Crystal; Space group; System; Method; Remark; Result
interstitial Sn in amorphous LaAlO3; -; averaged over the lowest-energy site in each cell; HSE06 on r2SCAN geometries; "not checked against measurements; a learned potential made the glass"; "(2+/4+) defect level above the top of the valence band 2.32 eV; (+/2+) defect level above the top of the valence band 3.54 eV; (0/+) defect level above the top of the valence band 3.63 eV"
bare In0.5Ga0.5As(110) surface; -; O atom (bonded to C, and to Ga of the surface) of intact adsorbed acetic acid, adsorption density 0.69 nm⁻²; r2SCAN on r2SCAN+rVV10 geometries; "the alloy is an ordered stand-in; less sure, as electrons probably drifted into a level that the hole pulls down"; "net Bader charge of the core-ionized oxygen atom, core-hole charge included -0.74 e; adsorbate Bader electron gain in the core-hole state (overstates charge transfer) 0.26"
H interstitial near the a-SiO2/β-Ga2O3(-201) interface; -; 5.2 Å into the β-Ga2O3 from interface 2, bonded to 1 O at charge +1, bonded to 2 Ga at charge -1, Fermi level at the VBM of β-Ga2O3, against H2 molecules; HISS; "one site in one model; not checked against measurements"; "defect formation energy E_f for q = +1 -3.42 eV; defect formation energy E_f for q = -1 5.86 eV"
amorphous In-Ga-Zn oxide (In:Ga:Zn = 5:1:6); -; "O atom (neighbours Ga at 1.86 Å (which has 4 O), In at 2.13 Å (4 O), In at 2.19 Å (5 O); 1.49 Å from the defect) at an O vacancy (charge +2; the missing O was bonded to 2 In and 1 Ga; nearest metals Ga at 1.8 Å, In at 2.4 Å, In at 2.6 Å, Zn at 3.2 Å and In at 3.5 Å)"; LAK with a full core hole on r2SCAN geometries; "such values missed their lab check; a learned potential made the glass"; "E_onset(with defect) − E_onset(without defect) for the same atom's O K-edge absorption 0.32 eV; shift in the center of gravity of the O K-edge absorption relative to the same atom without the defect -0.32 eV"
β-gallium sesquioxide; C2/m; Hf-Ca pair (Hf_Ga–Ca_Ga), charge +1, spin 1/2, on the Ga site with 6 O at a mean 2.00 Å and the Ga site with 6 O at a mean 2.00 Å, about C1 symmetry, nucleus: Ga with 6 O at 1.94 to 2.08 Å, 4.35 Å from the atom with the most spin; HSE06; the isotropic part lacks core polarization; "⁶⁹Ga A-tensor eigenvalue of least magnitude -7.97 MHz; gallium-69 hyperfine parameter along the principal axis of second-strongest coupling -10.2 MHz; largest-magnitude principal value of the ⁶⁹Ga hyperfine tensor -10.5 MHz"
Te diffusion along the Σ5 (310)[001] symmetric tilt grain boundary in fcc Rh; -; -; r2SCAN; this method missed its lab check; Arrhenius activation energy for diffusion along [1-30], including any point-defect formation term 1.87 eV
Si0.5Ge0.5(100)-(2×1), with one H on each dimer atom, then modified (added O: 6.5 per nm²); -; recoil ejection of SiO from the surface, kick along the outward normal to the group SiO as a whole with ligands that it shared with its neighbours, which has 2 Si-Si, 1 Si-Ge and 1 O-Si bonds to the surface and whose Si lies 3.56 Å below the highest atom, 1.22 nm² cell at 0 K, one trajectory after a recoil of 11.18 eV; r2SCAN molecular dynamics; -; "PE gain (t = 7.82 fs) 1.53 eV; PE gain (t = 16.11 fs) 3.71 eV; PE gain (t = 26.53 fs) 5.62 eV; PE gain (t = 40.03 fs) 6.53 eV; PE gain (t = 55.03 fs) 7.22 eV; PE gain (t = 71.53 fs) 7.18 eV"
wurtzite AlN; P63mc; C on N's site, charge +5, C relaxed off the site, like an interstitial beside a vacancy, no free-carrier scattering, averaged over directions; PBEsol (partly with r2SCAN force constants) + T-matrix and Boltzmann transport; "the same calculation in r2SCAN missed its lab check on dopants that give free carriers; the defect's scattering is probably a little low; rough, as it's largely extrapolated to long waves"; lattice thermal conductivity κ_L (300 K, 1e21 defects/cm³) 25.0 W/(m K)